Computed values

When the (0001) face of barium tantalum oxide Ba5Ta4O15 [P-3m1, #164] (sites: 1) is calculated with the study of adsorption in the RPA (on RPBE's orbitals and r²SCAN's structures), the RPA adsorption energy of CO is -0.23 eV.
When the (001) face of zirconium gallium nitride Zr3GaN [Cmcm, #63] is calculated with RPA, on RPBE's structures, the RPA adsorption energy of CO is -2.54 eV.